Calculations on Ag5Ga4 in I4/mmm with DFT (PBEsol) yield a cell volume per atom of 16.9 Å^3/atom.

With DFT (PBEsol), we obtain for Cs2Li3I5 in C2/m a bulk modulus of 12 GPa.

Calculations on a (100)-oriented surface of TiCo in Pnma (d_slab = 13.0 Å) with HISS (remark: doubtful: it includes the strain energy of another functional's geometry) yield a surface energy per unit area of 2.58 J m-2.

Calculations on Na9Ta2VTe12 in P3m1 with PET-MAD-S 1.6 (machine-learned potential) yield a shear modulus (VRH average) of 6.67 GPa, an E_Hill of 18.12 GPa, a maximum zone-centre vibrational frequency of the computational cell of 310.7 1/cm, a Poisson's ratio from the Hill-averaged bulk and shear moduli of 0.357, a polycrystalline longitudinal sound velocity of 2.519 km/s and a transverse wave speed c_T in a polycrystalline solid of 1.186 km/s.

Calculations on Zr2PtSi2 in C2/m with HISS yield a N(E) within ~0.4 eV of E_F of 0.394 states/eV per atom.

Calculations on a two-dimensional structure of ThBrCl in P21/m (1 monolayer) with rVV10 yield a work function of 4.80 eV.

Calculations on antimony-site lead (Pb(Sb)) in Zr6VSb2 in P31m (substituted fraction x = 1/6) with hybrid DFT (HSE06) yield a substitution energy of 1.35 eV.

With DFT-LDA, we obtain for Ba5Nb4O15 in P-3m1 (remark: doubtful: it includes the strain energy of another functional's geometry) a formation energy per atom of -3.31 eV per atom.